First-principles data

Calculations on the coincidence interface of Ir(111) with β-Si3N4(0001) (25:3 coincidence cell, rotation angle 30°, Si$_3$N$_4$ strained by 3.2% and 3.2%) with r2SCAN (remark: not checked against measurements; an idealized interface) yield a work of cleaving inside the Ir, leaving its interfacial layer attached of 4.24 J/m². With rev-vdW-DF2, we obtain for the coincidence interface of Ir(111) with two sheets of graphene (supercell with 13:16 surface unit cells, rotation angle 13.9°, in-plane strains in graphene of -0.5% and -0.5%) (remark: not checked against measurements; an idealized interface; its electronic or magnetic state is unsure) a work of cleaving inside the Ir, leaving its interfacial layer attached of 5.50 J/m². Calculations on the coincidence interface of Ir(111) with O-terminated α-quartz SiO2(0001) (13:4 coincidence cell, rotation angle 13.9°, SiO$_2$ strained by -0.4% and -0.4%) with r²SCAN+rVV10 (remark: not checked against measurements; an idealized interface; the partner has distorted; the bare oxygen-rich face may have a lower form) yield a work of cleaving inside the Ir, leaving its interfacial layer attached of 5.97 J/m².